Calculated properties

| crystal | symmetry | case | method | remark | formation energy [eV] |
|---|---|---|---|---|---|
| Nb2MoGa2 | P4/mbm | neutral O interstitial, 30-atom cell, from the pure elements | r2SCAN+D3(BJ)-ATM | - | -2.43 |
| tetragonal ZrIrIn<sub>5</sub> | P4/mmm | neutral Zr-on-In antisite defect (Zr<sub>In</sub>) (12-fold site), 28-atom host supercell, chemical potentials taken from the elemental phases | DFT-PBEsol | - | -0.43 |
| trigonal KAgZrF<sub>6</sub> | P312 | neutral K self-interstitial (K<sub>i</sub>), 27-atom host supercell, chemical potentials taken from the elemental phases | r2SCAN+rVV10 | doubtful: it includes the strain energy of another functional's geometry | -2.29 |
| tetragonal BaMg<sub>2</sub>As<sub>2</sub> | I4/mmm | neutral As vacancy defect (Vac<sub>As</sub>), 45-atom host supercell, chemical potentials taken from the elemental phases | DFT-r2SCAN | - | 3.65 |
| Ge6STe5 | Pm | neutral Ge vacancy (site 3 of 6), 24-atom cell, from the pure elements | DFT-PBEsol | doubtful | 0.87 |
| cubic ScCu<sub>4</sub>Al | F-43m | neutral Cu-on-Sc antisite defect (Cu<sub>Sc</sub>), 24-atom host supercell, chemical potentials taken from the elemental phases | PET-OMAD-S (machine-learned potential) | - | 1.86 |
| SrMg2Ag2Sn2 | R-3m | neutral Sn interstitial, 28-atom cell, from the pure elements | SevenNet-l3i5 (machine-learned potential) | - | 0.96 |
| monoclinic Zr<sub>4</sub>GeP<sub>2</sub> | P2<sub>1</sub>/m | neutral Zr vacancy defect (Vac<sub>Zr</sub>) (next to 4 P), 28-atom host supercell, chemical potentials taken from the elemental phases | DFT-r2SCAN | - | 3.18 |
| rhombohedral Rh<sub>4</sub>NiSi<sub>2</sub> | R-3m | neutral Si-on-Ni antisite defect (Si<sub>Ni</sub>), 28-atom host supercell, chemical potentials taken from the elemental phases | DFT-HSE06 | doubtful: it includes the strain energy of another functional's geometry | -2.39 |
| monoclinic ordered Cd<sub>0.25</sub>Zn<sub>0.75</sub>S | Cm | neutral S vacancy defect (Vac<sub>S</sub>) (site 1 of 4), 32-atom host supercell, chemical potentials taken from the elemental phases | r2SCAN+D3(BJ)-ATM | - | 3.62 |
| monoclinic Ta<sub>4</sub>CN | C2/m | neutral H interstitial defect (H<sub>i</sub>), 36-atom host supercell, chemical potentials taken from the elemental phases | DFT-r2SCAN | - | 0.14 |
| rhombohedral GeBi<sub>2</sub>Se<sub>4</sub> | R-3m | neutral Se-on-Bi antisite defect (Se<sub>Bi</sub>), +0.8% biaxial strain in the (0001) plane of the ordered structure, 28-atom supercell, referenced to the pure elements | MACE-MPA-0 (machine-learned potential) | doubtful: it relaxed to a cell whose proportions differ from the given one's by over 8% | -0.90 |
| cubic MgNbRuIr | F-43m | neutral Ru vacancy defect (Vac<sub>Ru</sub>), 32-atom host supercell, chemical potentials taken from the elemental phases | DFT-HSE06 | doubtful: it includes the strain energy of another functional's geometry | 2.35 |
| orthorhombic SrCO<sub>3</sub> | Imm2 | neutral O vacancy defect (Vac<sub>O</sub>) (4-fold site), 30-atom host supercell, chemical potentials taken from the elemental phases | DFT-r2SCAN | - | 4.78 |
| full-Heusler HfCo<sub>2</sub>Ga | - | neutral Ga vacancy defect (Vac<sub>Ga</sub>), 32-atom host supercell, chemical potentials taken from the elemental phases | DFT-PBEsol | - | 3.68 |
| tetragonal Ta<sub>2</sub>NbSb | P4<sub>2</sub>/mmc | neutral Ta-on-Sb antisite defect (Ta<sub>Sb</sub>), 32-atom host supercell, chemical potentials taken from the elemental phases | PET-OMat-S (machine-learned potential) | - | 0.40 |